Calculated properties

We ran r²SCAN on a random solid solution of Mn0.375Zr0.625O2 (P2_1/c) (remark: The cell didn't keep the structure that is given, since its atoms lie 0.29 Å (rms) from their sites, so its values are those of a distorted form) and found that its ⟨Zr–O⟩ bond length is 2.12 angstrom and its ⟨Mn–O⟩ bond length is 1.92 angstrom.